HSE06 hybrid DFT predicts that orthorhombic TaNbSbO7F in Amm2, No. 38 (remark: doubtful: the cell and its end members may not have kept one structure) has an enthalpy of mixing ΔH_mix from the Cmmm end members Nb2SbO7F and Ta2SbO7F of 0.062 meV per atom.